[r2SCAN meta-GGA] amorphous-phase InGaZnO4, O atom (bonded to 2 In, 1 Ga and 1 Zn at 1.86 to 2.35 Å), defect-free, quenched sample 7 (remark: such values missed their lab check; a learned potential made the glass): quadrupole coupling C_Q of ¹⁷O = 3.41 MHz, field-gradient asymmetry η = 0.64